Computed values

| formula | case | theory | remark | relative energy of the final state (zero = neutral passivated site alone + HF gas) [eV] |
|---|---|---|---|---|
| a Si dangling bond (backed by two Ge and one Si) near the interface of HfO2/SiO2 on Si0.75Ge0.25(001) strained to Si | 0.6 Å into the Si0.75Ge0.25 from interface 4, the lower (001) face of Si0.75Ge0.25 against SiO2, total charge 0, reaction: Si-H + HF → Si-F + H2 | DFT-HSE06 | one path at one site in one model; the products have a lower arrangement; not checked against measurements | -0.11 |
| Si dangling bond backed by two C and one N near the nitrided SiO2/4H-SiC(11-20) interface | 0.6 Å into the 4H-SiC from interface 1, total charge 0, reaction: Si-H + HF → Si-F + H2 | DFT-r2SCAN | one path at one site in one model; the products have a lower arrangement; not checked against measurements | -0.56 |
| a Ga dangling bond (backed by two As and one O) near the interface of Al2O3 on Ga-terminated GaAs(001) | 0.8 Å into the GaAs from interface 1, the upper cation-terminated (001) face of GaAs against Al2O3, total charge 0, reaction: Ga-H + HF → Ga-F + H2 | r²SCAN+rVV10 | one path at one site in one model; the products have a lower arrangement; not checked against measurements | -0.76 |
| silicon dangling bond with two N neighbors and one O neighbor, near the interface between Si(001) and Si2N2O | 3.5 Å into the amorphous Si2N2O from interface 1, total charge 0, reaction: Si-H + HF → Si-F + H2 | r²SCAN+rVV10 | one path at one site in one model; the products have a lower arrangement; not checked against measurements | -0.69 |
| SiO2/Si0.75Ge0.25(001) strained to Si | Si dangling bond (backed by two Si and one Ge, a model of the Pb1 centre) near the interface, 1.0 Å into the Si0.75Ge0.25 from interface 1, total charge 0, reaction: Si-H + HF → Si-F + H2 | DFT-r2SCAN | one path at one site in one model; the products have a lower arrangement; not checked against measurements | -0.10 |
| a Ga dangling bond (backed by three N) near the interface of SiO2 on the polar faces of GaN | 0.7 Å into the GaN from interface 1, the Ga face, (0001), of GaN against SiO2, total charge 0, reaction: Ga-H + HF → Ga-F + H2 | DFT-HSE06 | one path at one site in one model; the H2 is bound to the site; an end point may not be fully relaxed; the path dips below its end; not checked against measurements | -0.60 |